With DFT-r2SCAN, we obtain for Ta substituting for Al at the Σ3 (112)[1-10] symmetric tilt grain boundary in RhAl with the CsCl structure (substituted for the most compressed Al atom, one solute atom per 0.87 nm² of grain boundary) (remark: not checked against measurements) an E_seg relative to a substitutional site in bulk RhAl (negative if bound) of -0.51 eV.